Computed values

We ran r²SCAN on a Zn atom (neighbours O at 1.91, 1.93 and 2.02 Å; H at 1.71 Å; nearest metal Zn at 2.72 Å; 1.71 Å from the defect) at interstitial H (charge -1; as H on metal; nearest metals Zn at 1.7 Å, In at 1.9 Å, Zn at 2.7 Å, Zn at 2.8 Å and Zn at 3.0 Å) in amorphous In-Zn oxide (In:Zn = 1:5) (remark: such values missed their lab check; a learned potential made the glass; usually not the lowest form at this charge; includes a lasting rearrangement of the glass) and found that its C_Q (e²qQ/h) of ⁶⁷Zn is -22.5 MHz and its electric field gradient asymmetry parameter is 0.65.